r2SCAN+rVV10 predicts that K2ReBr2Cl4 (C2/m) has a mean Bader basin volume (K) of 21.7 Å³, a mean Bader basin volume (Re) of 13.8 Å³, a mean Bader basin volume (Br) of 34.5 Å³ and a mean Bader basin volume (Cl) of 29.9 Å³.